DFT results

## EtCp adsorbed on Al-terminated RuAl(100)
rev-vdW-DF2 results
remark: this method missed its lab check
formation energy (against CH4(g) and H2(g)): 5.76 eV

## gas-phase dissociative electron attachment e⁻ + Si(nPr)F2 → SiF2 + nPr⁻
CCSD(T)//ωB97X-D3(BJ) results
remark: not checked against measurements
thermochemical threshold energy at 0 K: 1.63 eV

## bare (110) face of tungsten, H2O adsorbed on a full inhibitor layer of butylphosphonic acid (bound by BuPO3H2 → PC4H10O3* + ½ H2; 5.4 per nm²), at a gas pressure of 10 Pa, in a 1.48 nm² simulation cell
transition-state theory on optB88-vdW//r2SCAN+rVV10 results
remark: r2SCAN+rVV10 missed its lab check on layers' densities and losses
log10 of the equilibrium fractional coverage by the intact molecule, ignoring reactions (250 °C): -11.9

## (101) surface of α-cristobalite SiO2 with a single-silanol density of 4.9 nm⁻², Xe atom (in FXe; bonded to F, and to O of the surface) of reacted XeF2 (split into FHOXe (with OH from the slab, with no bond to the surface) and F (on Si)), coverage 0.61 × 10¹⁴ cm⁻²
r2SCAN+rVV10 results
remark: other products may be lower
bond length Xe-F: 2.02 Å
bond length Xe-O (to the surface): 2.08 Å
height above the adsorbate-free surface's top heavy atom: 2.8 Å

## Ru(EtCp)2 adsorbed on Ru(10-15) precovered with 1.2 (EtCp) per nm², simulation cell of 1.69 nm² in the surface plane
rev-vdW-DF2 results
remark: an adsorbed state may be short-lived
net Bader charge on the adsorbate: -0.36 e
work function change on adsorption: -0.49 eV
highest harmonic wavenumber of the adsorbate: 3131 cm-1

## free pair of neutral vanadium and bromine atoms, lowest electronic state found, relative to the separated-atom limit
scalar-relativistic PBE0 results
remark: not checked against measurements
interaction energy (0.25 Å apart): 8560.8 eV
interaction energy (0.3 Å apart): 5595.3 eV
interaction energy (0.35 Å apart): 3879.6 eV
interaction energy (0.4 Å apart): 2662.6 eV
interaction energy (0.45 Å apart): 1860.8 eV
interaction energy (0.5 Å apart): 1342.4 eV

## Mo (Im-3m, cubic), Sc substitutional
PBEsol results
remark: this method missed its lab check
isotropic principal value of the elastic dipole (positive if it expands the crystal): 4.5 eV

## 2×1-reconstructed (100) face of silicon with one hydrogen atom chemisorbed on every dimer atom, band of the Si-H stretch of SiH bonded to three Si (4 modes per cell) at the reacting site after the step Si-H* + MoCl5 → Si-MoCl4* + HCl, lateral cell size 1.2 nm²
r2SCAN+rVV10 results
remark: the product may have lower forms
harmonic wavenumber (intensity-weighted mean): 2182 cm-1
anharmonic wavenumber (Morse estimate): 2103 cm-1
harmonic wavenumber with D in place of H: 1570 cm-1

## polar orthorhombic (Pca21) ZrO2 with Y on 12.5% of the cation sites, Ge on 6.25% of the cation sites and compensating vacancies on 3.12% of the O sites, stress-free, one quasi-random Zr26Y4Ge2O62 cell
PBEsol results
remark: not checked against measurements
mean optical permittivity: 5.24

## the reaction SiCl3N(C(CH3)(NCH3))(CH3)* → SiCl2N(C(CH3)(NCH3))(CH3)* + Cl* on Si-terminated NiSi2(111)
harmonic transition-state theory on r2SCAN+rVV10//rev-vdW-DF2 results
remark: the same calculation in rev-vdW-DF2 missed its lab check on barriers; a lower, chelated state may have been missed; the saddle is mainly another motion than the bond's breaking
log10 of the forward rate constant in s⁻¹ (200 °C): 8.8
log10 of the forward rate constant in s⁻¹ (300 °C): 9.4
log10 of the forward rate constant in s⁻¹ (400 °C): 9.8

## gas-phase reaction SnCl(OH)3 → SnCl(OH)2 + OH
CCSD(T)//PBE0-D3(BJ) results
remark: not checked against measurements
bond dissociation enthalpy at 298 K: 370.1 kJ/mol

## Mo3Se4 (R-3, rhombohedral), cell and coordinates from the r²SCAN meta-GGA
HSE06 + Boltzmann transport with a constant relaxation time results
remark: the same calculation in r2SCAN missed its lab check on Hall coefficients for a constant mean free path; this method found a gap on its coarse mesh, which may be false
ordinary weak-field Hall coefficient at 295 K (negative if electron-like) (field along a): 8.45 ×10⁻¹⁰ m³/C
ordinary weak-field Hall coefficient at 295 K (negative if electron-like) (field along c): 78.2 ×10⁻¹⁰ m³/C
ordinary weak-field Hall coefficient at 295 K (negative if electron-like) (averaged over directions): 31.7 ×10⁻¹⁰ m³/C

## gaseous HfCl(OMe)3⁺, doublet, cation of: chlorotrimethoxohafnium
ωB97X-D3(BJ) results
zero-point energy: 3.362 eV

## hydroxylated monoclinic HfO2(-111), with 2.3 terminal OH and 2.3 bridging OH per nm², C atom (bonded to H and 2 C; one of 5 alike) of intact adsorbed benzaldehyde, coverage 0.76 per nm²
HSE06 ΔSCF on r2SCAN+rVV10 geometries results
remark: not checked against measurements
core-level C 1s binding-energy shift (relative to C bonded to H and 2 C in gaseous benzaldehyde, 1.39 and 1.39 Å from its heavy neighbours): -0.06 eV

## an isolated pair of neutral H and W atoms, lowest electronic state found, classical scattering by the repulsive part of the potential, by centre-of-mass energy
scalar-relativistic CCSD(T) results
remark: not checked against measurements
momentum-transfer cross section (at 100 eV): 1.18 Å²

## SiBrI3 adsorbed on Si-terminated Mo3Si(110)
rev-vdW-DF2 results
shortest bond from adsorbate Si to surface Si: 2.49 Å
shortest bond from adsorbate I to surface Mo: 2.85 Å
Br-Si bond length within the adsorbate: 2.29 Å
longest Si-I bond length within the adsorbate: 2.77 Å

## gas-phase reaction ZrCp(OtBu)3 → ZrCp(OtBu)2 + OtBu
r2SCAN-D4//PBE0-D3(BJ) results
remark: not checked against measurements
bond dissociation enthalpy at 298 K: 432.3 kJ/mol

## Cu2O(100) with bridging OH at an areal density of 5.6/nm², standing in for copper's native oxide, reaction [C2H5O]* + Hf(NMe2)4 → NMe2* + [C2H5O]Hf(NMe2)3 (Hf(NMe2)4 = tetrakis(dimethylamido)hafnium) at a full inhibitor layer of ethanol (bound by EtOH + OH* → C2H5O* + H2O; 5.6 per nm²), at a gas pressure of 10 Pa, in a 1.43 nm² simulation cell
transition-state theory on optB88-vdW//r2SCAN+rVV10 results
remark: not checked against measurements; a higher saddle may lie on the way; from a constrained structure, not a true saddle; in the adsorbed product the ligand only bridges to the surface; with estimated vibrations
log10 of the net rate per site in s⁻¹, ignoring competing reactions (150 °C): -23.3
log10 of the net rate per site in s⁻¹, ignoring competing reactions (250 °C): -19.9
log10 of the net rate per site in s⁻¹, ignoring competing reactions (350 °C): -17.5

## amorphous mixed oxide of indium, gallium and zinc in the atomic proportions 2:3:1, In atom (neighbours O at 2.11, 2.23, 2.23, 2.26, 2.29 and 2.33 Å; nearest metal Zn at 3.18 Å; 4.82 Å from the defect) at an O vacancy (charge +1; the missing O was bonded to 2 In and 2 Ga; nearest metals Ga at 1.9 Å, In at 2.0 Å, In at 2.6 Å, Ga at 2.7 Å and Zn at 3.0 Å)
LAK on r2SCAN geometries results
remark: a learned potential made the glass; this form is never the stable one in HSE06
net s spin on the atom (in its PAW sphere): 0.001 electrons
net p spin on the atom (in its PAW sphere): 0.000 electrons
net d spin on the atom (in its PAW sphere): 0.000 electrons

## thermal ALD of NiAl on Al/Ni-terminated NiAl(110) from Ni(EtCp)2, then Al(CH3)3, doses: 10 Pa for 2 s then 100 Pa for 10 s, with 5 s purges
a mean-field microkinetic model on RPBE//rev-vdW-DF2 (worse than guessing on published processes) results
remark: this model missed its lab check; growth from the precursor alone may be false; the model has no sink for the precursor's carbon, so any that stays limits growth; no growth of NiAl; that may be false, as this functional puts deposition too far uphill
net Al growth per cycle (100 °C): 0.00 atoms/nm²
net Ni growth per cycle (100 °C): 0.00 atoms/nm²

## interstitially incorporated Mo in amorphous Al2O3, in the +1 charge state, mean over the most stable site of each cell
r2SCAN results
remark: a learned potential made the glass
Bader charge of Mo: 0.82 e
net spin moment: 3.5 μB

## substrate-free ZrO2 film 8 cation layers thick, cut parallel to the (-111) plane of the monoclinic P21/c crystal, equilibrium in-plane lattice, per-area values based on the as-cut area, adsorbate-free
r2SCAN+rVV10 results
remark: not checked against measurements
spacing between cation layers 1 and 2 (counted from the surface, mean of both faces): 3.186 Å
spacing between cation layers 2 and 3 (counted from the surface, mean of both faces): 3.177 Å
spacing between cation layers 3 and 4 (counted from the surface, mean of both faces): 3.175 Å
spacing between cation layers 4 and 5 (counted from the surface, mean of both faces): 3.174 Å

## free pair of neutral oxygen and strontium atoms, lowest-lying state found, central collision (b = 0), energy in the centre-of-mass frame
scalar-relativistic CCSD(T) results
remark: not checked against measurements
distance of closest approach (at 1 eV): 1.452 Å
distance of closest approach (at 3 eV): 1.389 Å
distance of closest approach (at 10 eV): 1.249 Å
distance of closest approach (at 30 eV): 1.064 Å
distance of closest approach (at 100 eV): 0.846 Å
distance of closest approach (at 300 eV): 0.643 Å

## •GeO_3 dangling-bond defect in the near-interface region of a nitrided GeO2/Ge(001) stack, 5.1 Å into the amorphous GeO2 from interface 1, total charge 0, reaction: Ge• + H2 → Ge-H + H
r2SCAN results
remark: one path at one site in one model; not checked against measurements
energy of the initial state relative to the neutral dangling bond alone and H2 in the gas: 0.06 eV
reaction energy from separated reactants to separated products: 1.09 eV